Computed values

[DFT-PBEsol] yttrium scandium germanide Y2ScGe2 (P4/mbm), (101) facet, 9.1 Å slab: specific surface energy = 1.65 J/m²
[HSE12s] barium iridium rhodium boride BaIrRhB2 (I-4m2), (100) facet, 5.8 Å slab: density of states N(E) averaged over approximately EF ± 0.2 eV = 0.377 states/eV per atom
[DFT-r2SCAN] Rb2TeAt6(101) surface (I4/m), 6.7 Å slab: computed E_gap = 1.53 eV
[HISS] Co3Ag2Cu2 intermetallic (I4mm), (100) facet, 6.6 Å slab: E_vac − EF = 4.21 eV
[BEEF-vdW] BaLaNiRuO6 (I-4), Cr_Ru, sublattice concentration 1/4: total spin moment per cell = 17.99 μB, maximum site-projected spin moment = 1.950 μB
[PET-MAD-S 1.6 (machine-learned potential)] Sr2Au2Bi intermetallic (P4/mbm): volume = 28.7 A^3/atom
[HSEsol] Fe4Pt3Ni (P4/mmm), (110) surface, 7.5 Å film (remark: doubtful: the cells may be in different spin or electronic states, so their differences needn't come from the stated change): E_vac − EF = 4.83 eV
[DFT-r2SCAN] Y5Sn3 intermetallic (I4/mcm), (100) facet, 11.9 Å slab: density of states N(E) averaged over approximately EF ± 0.2 eV = 0.925 states/eV per atom
[PBEsol+SOC] beta-iron disilicide, Br_Fe (site 1 of 2), 6.25% Br doping (remark: doubtful: the moment doesn't fit the electron count, so bands are partly filled on this k-mesh): total spin moment per cell = 0.855 μB, maximum site-projected spin moment = 0.264 μB, magnitude of the largest atomic orbital magnetic moment = 0.005 μB
[DFT-PBEsol] BeTlCl3 (C2/m): volume = 24.5 A^3/atom
[vdW-DF3-opt2] cobalt palladium nickel silicide CoPdNiSi6 (P3m1), neutral Pd_Ni, periodic cell with 36 atoms: density of states N(E) averaged over approximately EF ± 0.4 eV = 0.203 states/eV per atom
[DFT-r2SCAN] yttrium silver germanide Y2AgGe2 (P4/mbm), neutral N_i, periodic cell with 30 atoms: density of states N(E) averaged over approximately EF ± 0.4 eV = 0.355 states/eV per atom